the Al2 Re10 V5 W3(116) surface [I4/mmm] was studied in r2SCAN meta-GGA, where its surface energy equals 3.66 J/m².

Within r2SCAN+rVV10, the Na1 Nb1 S1 Se1(11-20) surface [P63mc] is found to have a surface energy of 1.20 J/m².

the Ba8 Ga3(010) surface [C2/m] was studied in r2SCAN+rVV10, where its surface energy equals 0.52 J/m².

the As2 K2 Pd1 S5(021) surface [Cmcm] was studied in r2SCAN meta-GGA (remark: perhaps lowered by a distortion), where its surface energy equals 0.20 J/m².

Within DFT (PBEsol), the Cd3 Nb4 O14 Zn1(100) surface [C2] is found to have a surface energy of 1.18 J/m².

the β-Mn-type Mo3Al2C(111) surface was studied in r2SCAN meta-GGA, where its surface energy equals 2.32 J/m².

Within r2SCAN meta-GGA, the Al1 Co3 Nb2(20-21) surface [P63/mmc] is found to have a surface energy of 2.57 J/m².

Within r2SCAN meta-GGA, the Hf9 N24 Ta7(-311) surface [P-1] is found to have a surface energy of 1.23 J/m².